Simulation summary

| Formula | Space group | Method | Result |
|---|---|---|---|
| RbHfSe3 | C2/m | r2SCAN+rVV10 | nearest neighbours (Se–Se) 2.34 Å; nearest neighbours (Hf–Se) 2.62 Å; nearest neighbours (Rb–Se) 3.33 Å |
| tetragonal PdAu8 | I4/mmm, No. 139 | DFT-r2SCAN | nearest neighbours (Au–Au) 2.85 Å; nearest neighbours (Pd–Au) 2.86 Å |
| LuRu2Si2 | I4/mmm | DFT-r2SCAN | nearest neighbours (Ru–Si) 2.35 Å; nearest neighbours (Lu–Ru) 3.13 Å |
| TaNi2Cu | I4/mmm | DFT-r2SCAN | nearest neighbours (Ni–Cu) 2.58 Å; nearest neighbours (Ta–Ni) 2.58 Å |